monoclinic hafnium oxide, Hf-site W (WHf), total magnetization (μB): 2 for q = 0, 3 for q = -1 by HISS (remark: a lower electronic state was found; the host also self-traps holes; such values missed their lab check) -> classical (Franck-Condon) emission energy for radiative hole capture at charge -1 4.02 eV